Computed values

TaNbCN [Imm2, no. 44] | PET-MAD-S 1.6 (machine-learned potential) | atomic volume: 11 A^3/atom